According to SOGGA, YScO4 (space group Cm) (remark: doubtful: it includes the strain energy of another functional's geometry) has a formation energy per atom of -2.97 eV atom⁻¹.
At the r2SCAN level, MgTiIrIn (space group F-43m) shows a formation energy per atom of -0.51 eV atom⁻¹.